Calculated properties

Pb3O2(OH)Cl (Pmc21)
functional: r²SCAN+rVV10
bulk/shear modulus ratio: 2.37
longitudinal speed of sound: 2.58 km/s
transverse wave speed c_T: 1.34 km/s
average speed of sound: 1.50 km/s
T_D: 168 K
minimum lattice thermal conductivity κ_min: 0.42 W/m·K

Mg5AgIn (#123)
functional: DFT-r2SCAN
reflectance at 450 nm: 82 %
reflectance at 550 nm: 82 %
reflectance at 633 nm: 83 %
reflectance at 650 nm: 83 %

CaUPd6 (#123)
functional: DFT-r2SCAN
volume: 17.3 Å³/atom

KNa4BiO5 (#12)
functional: DFT-r2SCAN
convex hull distance ΔE_hull: 36 meV per atom
cohesive energy (E_coh): 3.42 eV per atom
ρ_calc: 4.09 g/cm3
formation energy per atom including spin-orbit coupling: -1.413 eV per atom